{"formula": "cobalt (0001) substrate carrying an adsorbed layer of atomic phosphorus", "case": "slab area 0.85 × 10⁻¹⁴ cm² per cell", "xc": "optB88-vdW//rev-vdW-DF2", "remark": "not checked against measurements", "E_f per adsorbate at 14.1 nm⁻² (average, referenced to PH₃(g) and H₂(g)) [eV]": -1.01, "E_f per adsorbate at 16.5 nm⁻² (average, referenced to PH₃(g) and H₂(g)) [eV]": -0.85, "E_f per adsorbate at 18.8 nm⁻² (average, referenced to PH₃(g) and H₂(g)) [eV]": -0.75}
{"formula": "adlayer of OH on the Si-terminated (111) surface of NiSi₂", "case": "slab area 1.15 × 10⁻¹⁴ cm² per cell", "xc": "rev-vdW-DF2", "remark": "not checked against measurements; the surface itself rearranges", "E_f per adsorbate at 9.5 nm⁻² (average, referenced to H₂O(g) and H₂(g)) [eV]": -1.03, "E_f per adsorbate at 11.3 nm⁻² (average, referenced to H₂O(g) and H₂(g)) [eV]": -1.01}
{"formula": "SiF adlayer on the Si-terminated C54 TiSi₂(111) surface", "case": "slab area 1.36 × 10⁻¹⁴ cm² per cell", "xc": "rev-vdW-DF2", "remark": "not checked against measurements; the surface itself rearranges; at best metastable in rev-vdW-DF2; lies above a mixture of thinner and denser layers in rev-vdW-DF2", "mean energy of formation per adspecies at a surface density of 12.5 nm⁻², relative to HF(g), SiH₄(g) and H₂(g) [eV]": -1.14}
{"formula": "adlayer of Cp on Mo/Si-terminated tetragonal MoSi2(110)", "case": "slab area 1.25 × 10⁻¹⁴ cm² per cell", "xc": "r2SCAN+rVV10//rev-vdW-DF2", "remark": "not checked against measurements", "E_f per adsorbate at 0.8 nm⁻² (average, referenced to CH₄(g) and H₂(g)) [eV]": 5.61, "E_f per adsorbate at 1.6 nm⁻² (average, referenced to CH₄(g) and H₂(g)) [eV]": 5.69, "E_f per adsorbate at 2.4 nm⁻² (average, referenced to CH₄(g) and H₂(g)) [eV]": 5.75, "E_f per adsorbate at 3.2 nm⁻² (average, referenced to CH₄(g) and H₂(g)) [eV]": 5.93, "E_f per adsorbate at 4.0 nm⁻² (average, referenced to CH₄(g) and H₂(g)) [eV]": 6.28, "E_f per adsorbate at 4.8 nm⁻² (average, referenced to CH₄(g) and H₂(g)) [eV]": 6.53}